We ran HSE06 on PbFe2O4 (space group P21) and found that its computed least direct gap is 3.95 eV, its density is 5.78 g/cm³ and its energy above competing phases is 9 meV/atom.

When BaSn2O5 (space group Immm) is calculated with r2SCAN, the energy of formation is -1.9 eV per atom.

We ran r2SCAN on Be3SiB2 (space group Ia-3) and found that its net moment is 0.0 μB per atom.

We ran r2SCAN on La12V6Sn (space group R-3) and found that its net moment is 0.0 μB per atom.

When K2NbAs2 (space group Ibam) is calculated with r2SCAN, the energy of formation is -0.7 eV per atom.

We ran r2SCAN on ScIr6Sn (space group Fm-3m) and found that its density is 17.94 g/cm³, its energy above competing phases is 121 meV/atom, its cohesive energy is 6.56 eV/atom and its states at Fermi level is 0.88 per eV per atom.

We ran r2SCAN on SrMoSiO6 (space group P1) and found that its density is 4.04 g/cm³, its energy above competing phases is 52 meV/atom and its cohesive energy is 6.04 eV/atom.

We ran GW (G₀W₀@r2SCAN) on Na10CaIn8TiS20 (space group P2/m) (start: r²SCAN) and found that its computed band gap is 2.0 eV.

We ran PBEsol on MgHfZn2 (space group Pmmn) and found that its energy of formation is -0.1 eV per atom.

We ran r2SCAN on Ta7B2 (space group P2/m) and found that its volume is 15 Å³ per atom.

When YSi5 (space group Pm) is calculated with r2SCAN, the energy of formation is -0.3 eV per atom.

We ran r2SCAN on ScGaAl2O6 (space group R3) and found that its volume is 10 Å³ per atom.

We ran r2SCAN on Ba2Ge2Bi (space group Pmc21) and found that its energy of formation is -0.8 eV per atom.

We ran r2SCAN on the (111) surface of V6InGa (space group Pm-3) and found that its surface energy is 2.2 J/m².

We ran r2SCAN on HfFeSi2 (space group Immm) (remark: the magnetic order is undecided) and found that its net moment is 0.0 μB per atom.

We ran r2SCAN+U on Cu2ZnNiO5 (space group Cm) and found that its energy of formation is -1.0 eV per atom.